amorphous InGaZnO4 generated with a cooling rate of 270 K/ps, O atom (bonded to 1 In, 2 Ga and 1 Zn; 2.68 Å from the defect) at an O vacancy holding two H (charge +2; as one H on metal and a hydroxyl; the missing O was bonded to 2 In and 2 Zn; nearest metals Zn at 1.7 Å, Zn at 1.9 Å, In at 2.9 Å, In at 3.4 Å and Ga at 3.5 Å) / r2SCAN (remark: such values missed their lab check; a learned potential made the glass; includes a lasting rearrangement of the glass) / C_Q (e²qQ/h) of ¹⁷O 2.86 MHz / ηQ 0.44